Relaxed structures from a DFT study of these cases:
- cleavage on the (0001) plane of Bi2Te3 (R-3m); tetradymite structure
- the (0001) surface of Bi2Te3 (R-3m); tetradymite structure, cut between atomic planes 2.97 Å apart, with Te outermost on both sides

They can include metastable forms, forms that only their symmetry keeps from distorting, and reference structures, such as a clean host or a free molecule. Many lattices were held, and may come from another functional. Learned potentials proposed many of the starting structures, and made any amorphous part.

The crystal (Bi2Te3), relaxed in r2SCAN+rVV10 with the lattice free:
{"group": "R-3m", "cell": {"a": 4.399, "c": 31.465}, "sites": [["Bi", "6c", 0, 0, 0.3983], ["Te", "3a", 0, 0, 0], ["Te", "6c", 0, 0, 0.2139]]}

A slab (4 Bi and 6 Te atoms), relaxed in r2SCAN+rVV10 with the first 2 atoms held:
10
Lattice="4.399 0 0 2.1995 3.8096 0 0 0 30.5" pbc="T T F"
Te 4.4 2.538 13.768
Te 2.2 1.268 16.741
Te 4.4 2.538 6.185
Bi 2.2 3.808 7.887
Te 2.2 1.268 9.974
Bi 2.2 3.808 12.053
Bi 2.2 3.808 18.456
Te 4.4 2.538 20.535
Bi 2.2 3.808 22.623
Te 2.2 1.268 24.324

A slab (4 Bi and 6 Te atoms), relaxed in r2SCAN+rVV10 with the first 2 atoms held:
10
Lattice="4.399 0 0 2.1995 3.8096 0 0 0 30.5" pbc="T T F"
Te 4.399 2.54 13.765
Te 2.199 1.27 16.738
Te 2.207 3.801 6.248
Bi 4.409 2.53 7.954
Te 2.203 1.266 10.003
Bi 6.596 3.808 12.048
Bi 4.396 0.002 18.455
Te 4.403 2.545 20.5
Bi 2.209 1.281 22.549
Te 0.008 0.009 24.255

The crystal (Bi2Te3), relaxed in rev-vdW-DF2 with the lattice free:
{"group": "R-3m", "cell": {"a": 4.426, "c": 31.019}, "sites": [["Bi", "6c", 0, 0, 0.3992], ["Te", "3a", 0, 0, 0], ["Te", "6c", 0, 0, 0.2117]]}
